First-principles data

Formula	Symmetry	Functional	Result
TeSe₂	P3̄m1	r2SCAN+D4	ρ 5.71 g/cm3; E_hull (compound itself excluded from the hull) 18 meV/atom
Ge₃MoO₆	R3̄	r2SCAN+U	highest magnetic moment on any atom 1.70 Bohr magnetons; saturation magnetization 0.00 T; energy of the lowest non-ferromagnetic order relative to the ferromagnetic state -7 meV per magnetic atom
GeS₂ (101) surface	I4̄2d	r2SCAN	E_surf 0.6 J/m^2
ScCr₂Zn intermetallic	P1	r2SCAN	mean atomic volume 16 Å3/atom